{"compound": "K2NiO2", "space_group": "I4/mmm", "system": "-2% biaxial strain in the (001) plane", "method": "PET-OMat-S (machine-learned potential)", "ΔE vs. the undeformed cell [meV per atom]": 2.643, "average of the two in-plane principal stresses (tension taken as positive) [GPa]": -1.094}
{"compound": "NiBi₂", "space_group": "No. 12", "system": "(001) biaxial strain, ε∥ = -2.4%, ε⊥ = 0", "method": "SevenNet-0 (machine-learned potential)", "ΔE vs. the undeformed cell [meV per atom]": 10.64, "average of the two in-plane principal stresses (tension taken as positive) [GPa]": -3.248}
{"compound": "NbW₂MoSe₈", "space_group": "No. 25", "system": "-3.6% uniaxial deformation along [001]", "method": "PBE+D3(BJ)", "ΔE vs. the undeformed cell [meV per atom]": 15.44, "uniaxial normal stress (compression negative) [GPa]": -6.918}
{"compound": "CaH₂O₂", "space_group": "No. 164", "system": "(0001)-plane biaxial strain: +0.75%", "method": "PET-OMat-S+D3(BJ) (machine-learned potential)", "ΔE vs. the undeformed cell [meV per atom]": 0.467, "average of the two in-plane principal stresses (tension taken as positive) [GPa]": 0.951}
{"compound": "antiperovskite Fe3RhN", "space_group": "Pm-3m", "system": "-1% biaxial strain in the (001) plane", "method": "MACE-MPA-0 (machine-learned potential)", "ΔE vs. the undeformed cell [meV per atom]": 1.827, "average of the two in-plane principal stresses (tension taken as positive) [GPa]": -2.591}
{"compound": "YAlO3", "space_group": "R-3c", "system": "+2.25% biaxial strain in the (0001) plane", "method": "DFT-PBE", "ΔE vs. the undeformed cell [meV per atom]": 14.79, "average of the two in-plane principal stresses (tension taken as positive) [GPa]": 9.679}
{"compound": "Ba₂CaTi₃O₉", "space_group": "No. 123", "system": "(001) biaxial strain, ε∥ = +1.5%, ε⊥ = 0", "method": "rigid-ion Morse (force field)", "ΔE vs. the undeformed cell [meV per atom]": 6.219, "average of the two in-plane principal stresses (tension taken as positive) [GPa]": 5.142}
{"compound": "chalcopyrite ZnGeAs2", "space_group": "I-42d", "system": "-0.5% biaxial strain in the (110) plane", "method": "PBE+D3(BJ)", "ΔE vs. the undeformed cell [meV per atom]": 0.455, "average of the two in-plane principal stresses (tension taken as positive) [GPa]": -0.647}
{"compound": "In₃Al₂GaSe₄Te₂", "system": "freestanding sheet, uniaxial strain εxx = +1.5%, x ∥ shortest lattice vector", "method": "PET-MAD-S 1.6 (machine-learned potential)", "ΔE vs. the undeformed cell [meV per atom]": 1.375, "uniaxial membrane stress (negative in compression) [N/m]": 0.815}
{"compound": "GaAl₂P₃", "space_group": "No. 156", "system": "(0001)-plane biaxial strain: -1.6%", "method": "PET-OMat-S+D3(BJ) (machine-learned potential)", "ΔE vs. the undeformed cell [meV per atom]": 6.405, "average of the two in-plane principal stresses (tension taken as positive) [GPa]": -3.219}
{"compound": "Ta (tantalum)", "space_group": "No. 229", "system": "(001) biaxial strain, ε∥ = +1.5%, ε⊥ = 0", "method": "RPBE", "remark": "doubtful", "ΔE vs. the undeformed cell [meV per atom]": 10.95}
{"compound": "NaLaSn₂O₆", "space_group": "No. 121", "system": "(110)-plane biaxial strain: +2%", "method": "MACE-MPA-0 (machine-learned potential)", "ΔE vs. the undeformed cell [meV per atom]": 9.097, "average of the two in-plane principal stresses (tension taken as positive) [GPa]": 5.297}
{"compound": "Sn₄SSe₂Te", "space_group": "No. 47", "system": "shear strain of +4.5% between the [001] and [010] directions", "method": "DFT-PBEsol", "ΔE vs. the undeformed cell [meV per atom]": 2.461, "shear stress τ [GPa]": 0.652}
{"compound": "BAs (boron arsenide)", "space_group": "No. 194", "system": "(0001) biaxial strain, ε∥ = +1%, ε⊥ = 0", "method": "r2SCAN+rVV10", "ΔE vs. the undeformed cell [meV per atom]": 5.063, "average of the two in-plane principal stresses (tension taken as positive) [GPa]": 4.352}
{"compound": "tetragonal bismuth oxide bromide", "system": "(001) biaxial strain, ε∥ = +2.4%, ε⊥ = 0", "method": "MACE-MPA-0+D3(BJ) (machine-learned potential)", "ΔE vs. the undeformed cell [meV per atom]": 13.59, "average of the two in-plane principal stresses (tension taken as positive) [GPa]": 4.170}
{"compound": "Hf₂Si₂SeS", "space_group": "No. 99", "system": "+1% uniaxial deformation along [001]", "method": "rev-vdW-DF2", "ΔE vs. the undeformed cell [meV per atom]": 0.495, "uniaxial normal stress (compression negative) [GPa]": 0.955}
{"compound": "Ge2BiSbTe5", "space_group": "Cm", "system": "+1.6% biaxial strain in the (001) plane", "method": "PET-MAD-S 1.6 (machine-learned potential)", "ΔE vs. the undeformed cell [meV per atom]": 3.645, "average of the two in-plane principal stresses (tension taken as positive) [GPa]": 1.099}
{"compound": "ordered Zr₀.₂₅Ti₀.₇₅O₂", "space_group": "No. 8", "system": "+3% uniaxial deformation along [100]", "method": "PW91", "ΔE vs. the undeformed cell [meV per atom]": 3.077, "uniaxial normal stress (compression negative) [GPa]": 2.483}
{"compound": "HfTi₂V₃N₆", "space_group": "No. 12", "system": "-2% uniaxial deformation along [001]", "method": "PET-OMAD-S (machine-learned potential)", "ΔE vs. the undeformed cell [meV per atom]": 6.355, "uniaxial normal stress (compression negative) [GPa]": -11.41}
{"compound": "cubic aluminum nitride", "space_group": "No. 216", "system": "(001)-plane biaxial strain: +1.6%", "method": "DFT-r2SCAN", "ΔE vs. the undeformed cell [meV per atom]": 4.748, "average of the two in-plane principal stresses (tension taken as positive) [GPa]": 4.456}
{"compound": "WPtPd", "space_group": "Imm2", "system": "-1.2% biaxial strain in the (001) plane", "method": "PET-OMAD-S (machine-learned potential)", "ΔE vs. the undeformed cell [meV per atom]": 7.540, "average of the two in-plane principal stresses (tension taken as positive) [GPa]": -6.806}
{"compound": "Hf3Zr2C4N", "space_group": "Cm", "system": "-3% biaxial strain in the (100) plane", "method": "DFT-PBEsol", "remark": "doubtful", "ΔE vs. the undeformed cell [meV per atom]": 41.98}
{"compound": "ordered Ga₀.₇₅Al₀.₂₅Sb", "space_group": "No. 156", "system": "shear strain of +2.25% between the [11̄00] and [112̄0] directions", "method": "DFT-PBE", "ΔE vs. the undeformed cell [meV per atom]": 1.180, "shear stress τ [GPa]": 0.611}
{"compound": "Na₄SeSO₈", "space_group": "No. 22", "system": "-3.6% strain along [100], no Poisson relaxation", "method": "r2SCAN+D3(BJ)", "ΔE vs. the undeformed cell [meV per atom]": 5.134, "uniaxial normal stress (compression negative) [GPa]": -3.735}